DFT results

Crystal & Symmetry & System & Theory & Result \\
\hline
CuGeLu & P6_3/mmc, hexagonal & lattice parameters set to LuCuSi values & DFT (r2SCAN) & lowest Γ-point phonon frequency excluding acoustic modes (imaginary reported as negative) -65.01 cm-1 \\
Li5Ag & P-62m & - & DFT (r2SCAN) & lowest Γ-point phonon frequency excluding acoustic modes (imaginary reported as negative) 112.0 cm-1 \\
GeSb2SiTi2 & P-4m2, tetragonal & - & PET-OMat-S (machine-learned potential) & lowest Γ-point phonon frequency excluding acoustic modes (imaginary reported as negative) 104.6 cm-1 \\
Ni2In-type CoGeMn & - & - & hybrid DFT (HSE06) & lowest Γ-point phonon frequency excluding acoustic modes (imaginary reported as negative) 10.48 cm-1 \\
SSe2Sr3 & P-3m1, trigonal & uniaxially strained by +0.5% along [1-100] & DFT (r2SCAN) & lowest Γ-point phonon frequency excluding acoustic modes (imaginary reported as negative) 79.13 cm-1 \\
NiO2Pd & R-3m, rhombohedral & +1% biaxial strain parallel to (0001) & hybrid DFT (HSE06) & lowest Γ-point phonon frequency excluding acoustic modes (imaginary reported as negative) -418.1 cm-1 \\
CaNiP2Pd & I-4m2, tetragonal & - & DFT-PBEsol & lowest Γ-point phonon frequency excluding acoustic modes (imaginary reported as negative) 113.3 cm-1; basal-plane ρe-ph at room temperature 23.95 μΩ-cm; c-axis electron-phonon resistivity at room temperature 10.36 μΩ-cm; electron-phonon coupling parameter 0.349; average distance an electron travels between collisions at room temperature 8.241 nm \\
AlNbPd2 & P4/mmm, tetragonal & under 6 GPa pressure & DFT (r2SCAN) & lowest Γ-point phonon frequency excluding acoustic modes (imaginary reported as negative) 122.1 cm-1 \\